CuPbF6 [P-3, trigonal]; SevenNet-0 (machine-learned potential); volume per atom 16 Å³/atom